RPBE gives Mo-site Si at the commensurate tetragonal MoSi2(110)/TiN(111) heterointerface, Ti-terminated on the TiN side (interface area per antisite atom 0.71 nm², commensurate at 4:9 surface cells, 0.1° twist, TiN strains 0.9% / 0.6%) (remark: not checked against measurements; an idealized interface, with no sites tried inside the TiN) a segregation energy from a substitutional site in bulk MoSi2 (negative if bound) (most stable site) of -3.72 eV.
RPBE + dilute-defect thermodynamics predicts that AuAl in P21/m (0.2 at.% excess Al, cell with β = 92°) (remark: the same calculation in r2SCAN missed its lab check on diffusion in compounds) has an effective activation energy at 300 °C of diffusion by the Al vacancy, formation plus migration (across (100)) of 1.83 eV and an effective activation energy at 300 °C of diffusion by the Au interstitial, formation plus migration (across (100)) of 2.84 eV.
r2SCAN+rVV10 predicts that one Ar atom on free-standing monolayer 1H-WS2 with two S vacancies, one in each face and as close as they can be (at the penetration transition state) (remark: bonds of the sheet break open; new bonds form within the sheet; an electronic state is unsure; within the noise) has a real wavenumber along the path with the sheet held still of 52 cm-1.
DFT (r2SCAN) gives substitutional N on the O site in amorphous In-Ga-O (In:Ga = 3:1) (average over sites, Fermi energy at the conduction band bottom, with respect to ½N2 and ½O2) (remark: a learned potential made the glass; not checked against measurements, and a related check on crystals missed; a single hole may be bound too weakly) a formation energy (charge 0) of 4.71 eV.
rev-vdW-DF2 predicts that the reaction Mo(N(CH3)2)4(g) + 4 H2O2(g) → Mo(s) + 8 CO(g) + 16 H2(g) + 2 N2(g) (remark: this method missed its lab check, putting depositions too far uphill) has an electronic reaction energy of 2.42 eV, a reaction free energy with each gas at 1 bar (200 °C) of -14.54 eV, a reaction free energy with each gas at 1 bar (300 °C) of -17.31 eV and a reaction free energy with each gas at 1 bar (400 °C) of -20.09 eV.
ωB97M-V//ωB97X-D3(BJ) predicts that gaseous Zr(SiH3)4 (name: tetrakis(silyl)zirconium) has a Si 3p share of the orbital emptied by vertical ionization of 50 %, a Zr 4d share of the orbital emptied by vertical ionization of 32 %, a H 1s share of the orbital emptied by vertical ionization of 8 %, a Si 3s share of the orbital emptied by vertical ionization of 5 % and a root-mean-square radius of the orbital emptied by vertical ionization of 2.4 Å.
DFT (r2SCAN) predicts that an O atom (bonded to 1 In and 2 Ga; 2.50 Å from the defect) at an O vacancy holding one H (charge -1; as H on metal; the missing O was bonded to 1 In, 2 Ga and 1 Zn; nearest metals Ga at 1.9 Å, Ga at 2.2 Å, In at 2.3 Å, Ga at 2.9 Å and Zn at 3.0 Å) in low-density amorphous InGaZnO4 (4.75 g/cm³) (remark: such values missed their lab check; a learned potential made the glass; metals trap two of the electrons, and in HSE06 such forms are almost never as stable as charge +1) has a quadrupole coupling C_Q of ¹⁷O of 5.44 MHz and a field-gradient asymmetry η of 0.40.
rev-vdW-DF2//r2SCAN+rVV10 predicts that the etch step *ReCl3 + *Cl → ReCl4(g) (the Re is an adatom, and takes Cl from the terrace) on Cl-covered Re(0001) (3.8 Cl atoms per nm² on the terrace) (1.05 nm^2 surface supercell) (remark: not checked against measurements) has a reaction energy (to the adsorbed product in its lowest form found) of 0.28 eV.
r2SCAN+rVV10//rev-vdW-DF2 gives Mo(C6H6) bound to the (001) face of β-Mo2N terminated by both molybdenum and nitrogen (remark: the same calculation in rev-vdW-DF2 missed its lab check) a formation energy (against Mo(s), CH4(g) and H2(g)) of 6.80 eV.
HSE06-D3(BJ)//r2SCAN+rVV10 with a CCSD(T) cluster correction gives the etch step (*O)Si(OH)3 + H3PO4(g) → *OH + Si(OH)3(OPO(OH)2)(g) (H3PO4 breaking the last Si-O back bond; once the site has reacted with 2 H2O) on amorphous SiO2 with a surface OH density of 4.1 nm⁻² (reacting Si initially has O nearest neighbors at 1.61, 1.61, 1.63 and 1.65 Å and loses its bond to the one at 1.63 Å, 1.45 nm² cell) (remark: r2SCAN+rVV10 missed its lab check on barriers; a higher saddle may lie on the way; one patch of a glass that a learned potential made; one site of one small amorphous model; the surface is metastable, as it has a lower form) an activation barrier (from the adsorbed state) of 2.01 eV, a transition-state energy (relative to the separated reactants) of 0.46 eV, a reverse barrier (from the adsorbed products) of 1.21 eV and an overall barrier (largest rise from any state to a later one, desorption included) of 2.02 eV.
r2SCAN+rVV10 gives the etch step (*Si)2(*SiH)GeF + HF(g) + H2O(g) → (*Si)(*SiH)GeF2 + *SiH + H2O(g) (HF breaking the Ge-Si back bond, with H2O as the proton's relay) on Si0.5Ge0.5(100)-2×1 capped with one H per dimer atom (four-coordinate germanium site, initial bond distances 1.76 Å to fluorine and 2.40, 2.41 and 2.45 Å to silicon, 1.22 nm² cell) (remark: not checked against measurements; one random arrangement of the alloy) a co-adsorption energy of both molecules before reaction (negative if bound) of -1.06 eV.
HSE06-D3(BJ)//r2SCAN+rVV10 predicts that the reaction [C4H9S]* + Hf(OtBu)4 → OtBu* + [C4H9S]Hf(OtBu)3 (Hf(OtBu)4 = tetrakis(tert-butoxo)hafnium) at a full inhibitor layer of butanethiol (bound by BuSH + OH* → C4H9S* + H2O; 3.3 per nm²) on amorphous HfO2 with 6.7 OH/nm² (simulation cell cross-section 1.19 nm²) (remark: not checked against measurements; from a constrained structure, not a true saddle; one patch of a glass that a learned potential made) has a transition-state energy (relative to the separated reactants) of 0.99 eV.
LAK predicts that Pb3Sr2 in P4/mbm, tetragonal (at the r2SCAN equilibrium geometry) has a ballistic conductance per area (across the (001) plane) of 0.273 ×10¹⁵ S/m², a ballistic conductance per area (across the (100) plane) of 0.345 ×10¹⁵ S/m², a ballistic conductance per area (across the (110) plane) of 0.325 ×10¹⁵ S/m², a ballistic conductance per area (across the (101) plane) of 0.350 ×10¹⁵ S/m² and a ballistic conductance per area (across the (111) plane) of 0.358 ×10¹⁵ S/m².
r2SCAN+rVV10 gives ZnO (wurtzite) ((0001) film under +2% biaxial strain, lowest of the unconstrained polarization-reversal paths found, 48 f.u. reversed) a volume per cation site (at the transition state) of 23.98 Å³, a c/a ratio (at the transition state) of 1.555 and a calculated band gap (at the transition state) of 1.2 eV.
RPBE-D3//r2SCAN+rVV10 gives SiH2I2 on OH-terminated hexagonal La2O3(0001) with 10.0 OH per square nanometre (undissociated, 0.83 molecules/nm²) (remark: not checked against measurements; partly dissociated, with a bond stretched by over 18%; distant slab atoms move, so it may depend on the cell's size; one of several forms of this termination; the surface is metastable, as it has a lower form; at best metastable, as a reacted form is lower in r2SCAN+rVV10; a bond of the surface opens) an adsorption energy (negative if bound) of -1.24 eV.
DFT (r2SCAN) predicts that an interstitial O2 in amorphous InGaZnO_x (In:Ga:Zn = 4:1:1) (EF = E_CBM, with respect to O2(g)) (remark: a learned potential made the glass; not checked against measurements, and a related check on crystals missed; without dispersion) has a standard deviation over sites beside voids of the formation energy (charge 0) of 0.28 eV, a standard deviation over sites beside voids of the formation energy (charge -1) of 0.31 eV and a standard deviation over sites beside voids of the formation energy (charge -2) of 0.27 eV.